## CoNbS₄, 2D form, uniaxial ε = +1.5% along the shortest lattice translation
PBE results
electron affinity (EA): 5.23 eV

## Hf2Zr3S10, sheet, +2.4% biaxial strain in its plane
r2SCAN results
electron affinity (EA): 5.10 eV